Simulation summary

Calculations on SrLaY$_{2}$Se$_{4}$ (space group #10) with r2SCAN+rVV10 yield a free-carrier plasma frequency of 4.33 eV, an rms band velocity at the Fermi level of 6.63 ×10⁵ m/s, a bulk resistivity × electron mean free path of 18.3 ×10⁻¹⁶ Ω m², a lowest plasma frequency ω$_{p}$ of 4.21 eV, a ħω_p (max) of 4.51 eV and a resistivity–mean free path product along the best axis of 17.2 ×10⁻¹⁶ Ω m².